DFT-r2SCAN gives V_Ga + H near the interface of Al0.25Ga0.75N strained to the in-plane lattice of GaN(0001) (4.2 Å into the Al0.25Ga0.75N from interface 1, the Ga face, (0001), of GaN against Al0.25Ga0.75N) (remark: one site in one model; the defect moves or rebonds away from this site; a broken-symmetry spin state; not checked against measurements) a binding energy (positive if bound) relative to interstitial H 5.0 Å into the Al0.25Ga0.75N (Fermi level at the VBM of GaN) of 2.20 eV.